{"formula": "anatase titanium dioxide", "case": "Mg-F pair (Mg_Ti–F_O)", "xc": "r²SCAN", "metastable transition level above valence band (0/-1) [eV]": 0.17}
{"formula": "orthorhombic SrAu2SiSe4", "sg": "I222", "case": "(001)-oriented surface, terminated by 2 Se, with SrAu2Si beneath, from the bulk band edges", "xc": "HSE", "electron affinity [eV]": 4.27}